First-principles data

Compound	Space group	Functional	Elastic Debye temperature [K]
Cd4P6ICl	C2	PET-OMAD-S (machine-learned potential)	255.5
SnSi5	Imm2	PET-OMat-S (machine-learned potential)	457.3
L12 PtAu3	Pm-3m	CHGNet 0.3.0 (machine-learned potential)	99.74
In2GaAlAs4	Cm	PBEsol	285.9
ordered Ge1.5Si1.5N4	R-3m	PBE	963.0
MgZnSiGeO6	R3	MACE-MPA-0 (machine-learned potential)	643.6
TiMoN	P3m1	PBEsol	616.7
Hf4C3N	Pm-3m	PBE	549.0
BaSrZrTiO6	F-43m	LDA	599.4
ordered CdSe0.5S0.5	P-4m2	PBE+D3	191.6
Sc4O3Se3	R32	PBE	384.1
InGaAlN3	P3m1	PBE	545.7
SrCaC2O6	R-3	MACE-MPA-0 (machine-learned potential)	417.8
ordered Ca2TiSi0.5Ge0.5O6	I4/mmm	rigid-ion Morse (force field)	767.9
ordered PbTe0.25S0.5Se0.25	Pmmm	PBEsol	205.6
YLuSi2O7	C2	SevenNet-l3i5 (machine-learned potential)	498.8
ordered Mg0.5Cd0.5O	P4/mmm	PBE	485.2
K3S2O	P3	SevenNet-l3i5 (machine-learned potential)	208.0
ordered Sb2S1.5Te1.5	P2_1/m	MACE-MPA-0+D3(BJ) (machine-learned potential)	119.9
CuAu-ordered Al0.5Ga0.5As	P-4m2	MACE-MPA-0 (machine-learned potential)	325.1
PdPt3	Pm-3m	PBEsol	263.7
Al4AsP3O16	I-4	MACE-MPA-0+D3(BJ) (machine-learned potential)	383.5
AlInO3	R3c	r2SCAN	638.7
Mg6SiSnGe	Imm2	PBE+D3(BJ)	441.2
SnHfGeSiO8	P2	SevenNet-0 (machine-learned potential)	550.0
W3Nb5C8	I4/mmm	PET-OMat-S (machine-learned potential)	577.9
ordered Ge0.5Si0.5SO	C2	MACE-MPA-0 (machine-learned potential)	343.6
Ga2PAs	Pmn21	r2SCAN	392.8
AlInMgO4	R3m	PBEsol	553.5
PtNiGeSi	Pmn2_1	PBE	329.6
Th4As3PTe4	I-42m	r2SCAN	231.2
ZrHf2S4Te2	C2/m	r2SCAN+D3(BJ)	203.6